First-principles data

NbN(100)/1L WS2
functional: r²SCAN+rVV10 with HSE06 band edges
remark: this method failed a lab check: a barrier's change between two contacts, against spectra
E_c − E_F at the interface: 0.251 eV
E_F − E_v at the interface: 1.82 eV

LuB3 (Pmma, no. 51)
functional: r2SCAN
formation energy: -0.6 eV per atom

Ti5SnN (C2/m)
functional: r2SCAN
incompressibility: 136 GPa

P21/m Zn3Mo2O9(001) on F-43m GaAs(111)B
functional: r²SCAN+rVV10
work of separation (WoS): 0.643 J m-2
shortest interatomic distance across the interface: 1.86 Å
interface dipole: -0.221 eV

Os/CdSe(10-10) contact
functional: r2SCAN
interface energy per unit area: 2.09 J m-2

L21 Co2FeAl(110) on an orthorhombic LaInO3(100) substrate
functional: r²SCAN+rVV10
remark: this method failed a lab check: work of separation
work of separation (WoS): 2.08 J m-2

orthorhombic Ni3B(010) on a cubic C(111) substrate
functional: r²SCAN+rVV10
shortest interatomic distance across the interface: 1.60 Å

ZrNBr/MoO3 heterobilayer
functional: HSE06 with r²SCAN's spin-orbit shift
remark: unreliable, as it has next to no gap
calculated bandgap of MoO3: 3.04 eV
calculated bandgap of ZrNBr: 2.58 eV